Computed values

Formula, Symmetry, Method, Plasma energy ħω_p [eV], √⟨v_F²⟩ [×10⁵ m/s], ρ·λ [×10⁻¹⁶ Ω m²], Smallest principal plasma frequency [eV], max. plasma freq. [eV], ρλ along the most favorable axis [×10⁻¹⁶ Ω m²]
AgTe2Se, R3m, r2SCAN+rVV10, 6.45, 8.29, 10.3, 6.08, 7.14, 8.41
AuSn₃Te₄, R3m, r2SCAN+rVV10, 2.25, 4.07, 42.5, 1.81, 2.44, 36.2
LiSrPd, P4/nmm, r²SCAN, 3.85, 5.98, 20.7, 3.82, 3.87, 19.6
V10Ge6C, P-31m, r²SCAN, 2.53, 2.13, 17.7, 2.46, 2.65, 16.6
Ti₂CrIn, P4/mmm, r²SCAN, 2.93, 4.06, 23.7, 1.40, 3.45, 17.1
NaHg₆Tl, P4/mmm, r²SCAN, 4.81, 8.84, 20.2, 4.61, 5.18, 18.0
Ti₆BiSb, Amm2, r²SCAN, 1.93, 1.99, 28.1, 1.81, 2.14, 23.0
VPt5Ge, P4/mmm, r²SCAN, 3.76, 5.67, 21.4, 2.75, 4.17, 16.8
YWGe₃, P6₃/mmc, r²SCAN, 3.15, 5.55, 28.6, 2.44, 4.23, 15.3
La₃Mg₄Cu₄, Immm, r²SCAN, 3.37, 3.65, 17.1, 3.00, 3.96, 12.7
Ag6InGa2, P-1, r²SCAN, 5.92, 10.3, 15.4, 5.24, 6.83, 11.9
Sr2Pd4GaSn3, P-4m2, r²SCAN, 4.79, 6.25, 13.8, 3.70, 5.25, 11.1